DFT results

crystal & symmetry & case & functional & remark & result \\
\hline
Cs$_{2}$SnIClBr$_{2}$ & Pm, #6 & - & HSE06 hybrid DFT & - & E$_{form}$ -1.39 eV per atom \\
MnCu$_{4}$Hg$_{5}$ & P4/mmm, #123 & - & DFT (PBEsol) & doubtful & spin polarization near E$_{F}$ -20.84 %; magnetocrystalline anisotropy energy (positive for an easy axis) 0.052 meV per atom; MCA energy density (+ easy axis, − easy plane) 0.515 MJ/m³ \\
WV3P4 & Pm & - & optB88-vdW & - & density of states within about 0.2 eV of the Fermi energy 0.480 states/eV per atom \\
In2Al3AsP4 & R3m & +0.8% biaxial strain in the (0001) plane & HSE06 hybrid DFT & - & theoretical minimum direct band gap 1.883 eV; hole effective mass (harmonic mean over directions) 0.287 mₑ; strain energy E$_{s}$ 1.518 meV per atom; average in-plane normal stress (+ tensile, − compressive) 1.310 GPa \\
BaSrNb$_{2}$O$_{6}$ & Fm$\bar{3}$m, #225 & - & MACE-MPA-0 (machine-learned potential) & without LO-TO splitting & highest phonon wavenumber at q = 0 (without LO–TO splitting) 657 cm-1 \\
Sc$_{4}$SbS$_{2}$ & Cmcm, #63 & - & r²SCAN+SOC & doubtful: it includes the strain energy of another functional's geometry & E$_{form}$ -1.61 eV per atom \\
LaGd$_{2}$SnO & P4/mmm, #123 & - & HSE06 hybrid DFT & not the ground state & E$_{form}$ -1.50 eV per atom \\
Li$_{4}$Au$_{3}$Sb & I4/mmm, #139 & - & DFT (PBEsol) & - & density 9.844 g cm⁻³; average nearest-neighbor distance 2.701 Å; length of lattice vector a 4.174 Å; unit cell dimension c 14.34 Å; mean Li-site bond distance (CN = 14) 2.928 Å \\
AmBr$_{2}$ & P2$_{1}$/c, #14 & - & r2SCAN meta-GGA & - & volume per atom 33.1 Å^3/atom \\
Au4Ag2Li3 & C2/m & - & PET-OMat-S (machine-learned potential) & - & E$_{form}$ -0.37 eV per atom \\
Hf$_{2}$NbGe$_{2}$ & P4/mbm, #127 & - & DFT (PBEsol) & - & K$_{0}$ 160 GPa \\
Cs3RhCl6 & R-3 & - & DFT (PBEsol) & doubtful & hole effective mass (harmonic mean over directions) 5.412 mₑ \\
ZnSb$_{2}$O$_{6}$ & C2/m, #12 & at 20 GPa & r2SCAN meta-GGA & - & electron band mass 0.28 mₑ \\
Na2MgSiS4 & I-42m & - & PET-MAD-S 1.6+D3(BJ) (machine-learned potential) & - & K$_{0}$ 38 GPa \\
Be$_{2}$Ge$_{2}$PSbAs$_{2}$ & C2, #5 & - & MACE-MPA-0 (machine-learned potential) & - & volume per atom 20.8 Å^3/atom \\
TiV5C4 & P4/m & - & SevenNet-l3i5 (machine-learned potential) & - & E$_{form}$ -0.37 eV per atom \\
SnPt$_{2}$Se$_{6}$ & C2/m, #12 & -0.5% uniaxial strain along [010] & r²SCAN+D3(BJ) & - & theoretical minimum direct band gap 1.237 eV \\
Mn2C & P63/mmc & on the lattice of Mn2N & HISS & - & theoretical band gap E$_{g}$ 0.00 eV \\
SbAs$_{3}$Se$_{6}$ & P2$_{1}$/m, #11 & - & PET-OMAD-S+D3(BJ) (machine-learned potential) & - & lowest optical phonon frequency at Γ (imaginary shown as negative) 27.62 cm-1 \\
Al6NP4As & P3m1 & - & MACE-MPA-0 (machine-learned potential) & - & K$_{0}$ 94 GPa \\
CsK2TlCl4 & P2/m & +1.5% biaxial strain in the (010) plane, other dimensions held & HSE06 hybrid DFT & - & theoretical minimum direct band gap 5.021 eV; median energy of optical excitations 9.959 eV \\
Ni12AlP3 & P4/mmm & +0.8% biaxial strain in the (100) plane & r²SCAN+rVV10 & - & density of states within about 0.4 eV of the Fermi energy 0.744 states/eV per atom \\
CdZrSi$_{2}$O$_{7}$ & C2, #5 & - & MACE-MPA-0 (machine-learned potential) & - & lowest optical phonon frequency at Γ (imaginary shown as negative) 15.25 cm-1 \\
WTiSn$_{2}$Se$_{8}$ & C2/m, #12 & -0.5% biaxial strain in the (001) plane & MACE-MPA-0 (machine-learned potential) & - & volume per atom 25.7 Å^3/atom \\
Ag$_{2}$PdAuSn$_{2}$ & P4/nmm, #129 & - & DFT-LDA & doubtful: it includes the strain energy of another functional's geometry & E$_{form}$ -0.18 eV per atom \\
FeIr$_{6}$Al & P4/mmm, #123 & spins up-up-down & r2SCAN meta-GGA & - & net magnetization 0.14 μB/atom \\
In2CrO6 & I-42m & - & LAK & - & theoretical minimum direct band gap 2.498 eV \\
TiRu$_{7}$ & Fm$\bar{3}$m, #225 & - & r2SCAN meta-GGA & - & volume per atom 13.8 Å^3/atom \\
CoPt$_{12}$Li$_{3}$ & P4/mmm, #123 & - & SOGGA & - & net magnetization 0.17 μB/atom \\
Ba4Zr4O11 & Amm2 & - & MACE-MPA-0 (machine-learned potential) & doubtful & volume per atom 16.2 Å^3/atom \\
In4BAs3Sb2 & R3m & +1% biaxial strain in the (11-20) plane & BEEF-vdW & - & volume per atom 29.7 Å^3/atom \\
GaSc$_{2}$B$_{2}$P$_{4}$N & Imm2, #44 & on the lattice of GaAl2B2P4N & DFT (PBEsol) & - & density of states within about 0.2 eV of the Fermi energy 0.230 states/eV per atom \\